Calculated properties

## Tl4PbCl6 [R-3c]
r2SCAN+rVV10 results
computed band gap Eg: 3.45 eV

## BaSr3Al8 [P3m1]
r2SCAN results
density of states at the Fermi level: 0.43 per eV per atom

## C10H20CaN2O8S2 [P-1]
r2SCAN+rVV10 shifted to the HSE06 gap results
threshold energy for direct absorption of 1 per micrometer: 6.74 eV
computed excess of the optical onset over the energy gap: 0.01 eV
threshold energy for direct absorption of 10 per micrometer: 6.75 eV
α at 589 nm (direct transitions only): 0.00 per μm
ideal solar conversion efficiency of a 0.5 micron thick PV cell without phonon-assisted absorption: 0.0 %

## C14H8Cl4N2OS [P-1]
r2SCAN+rVV10 results
shortest C–H distance: 1.08 Å
shortest C–N distance: 1.32 Å
shortest C–O distance: 1.35 Å
smallest carbon–carbon separation d_min: 1.38 Å
shortest N–S distance: 1.56 Å
shortest C–Cl distance: 1.71 Å

## Li6AuCd5 [Immm]
r2SCAN results
energy width ΔE of the hyperbolic window: 0.00 eV
average interband contribution to Im(ε) in the 800–2500 nm range: 27

## TmTiGe [P4/nmm]
r2SCAN results
remark: 4f moments left out
logarithmic volume derivative of the magnetic moment: 0.37
bulk modulus under hydrostatic loading: 98.3 GPa

## SrLaZn4 [Pmmm]
r2SCAN results
density of states at the Fermi level: 0.89 per eV per atom

## C12H13F3N2O5 [P1]
r2SCAN + spin-orbit coupling results
energy separation of the spin-split valence bands: 0.00 meV
conduction-band spin splitting: 0.00 meV

## Cu2ZrTe3 [P21/m]
r2SCAN+rVV10 results
Re(ε) at 633 nm: 14
ε2 at 633 nm: 8.8

## BaAg2GeS4 [I222]
HSE06 results
computed band gap Eg: 1.67 eV
lab value: BaAg2GeS4 (tetragonal, I-42m): band gap = 2.02 eV

## Pt2Bi5 [C2/c]
r2SCAN+rVV10 results
electronic density of states N(EF) with SO coupling: 0.44 per eV per atom

## KEu4F10 [I4/m]
r2SCAN+U results
mean Eu spin magnetic moment including the spin polarization it induces: 6.74 μ_B

## La2MnCrO6 [P-1]
r2SCAN+U results
electron effective mass me* at 9° to [1−10]: 0.62 m₀
electron effective mass at 9° from the normal to the ab plane: 0.66 m₀

## MnFeZn2 [Cmmm]
r2SCAN results
ρλ product along the least favorable axis: 12.5 ×10⁻¹⁶ Ω m²
transport spin polarization Pt: 58 %

## C15H10ClNO [P-1]
r2SCAN+rVV10 results
elastic tensor component C24: 0.1 GPa
elastic tensor component C25: -0.1 GPa
elastic tensor component C26: 0.2 GPa
elastic tensor component C34: -9.9 GPa
elastic tensor component C35: -6.8 GPa
elastic tensor component C36: 1.4 GPa

## CuZnF6 [R-3]
r2SCAN results
size of the Zn NMR quadrupolar coupling CQ: 2.17 MHz
position of the highest-frequency peak in the zinc NQR spectrum: 0.650 MHz
F-site Vzz: 23.0 ×10²¹ V/m²
asymmetry parameter of the electric field gradient at F: 0.20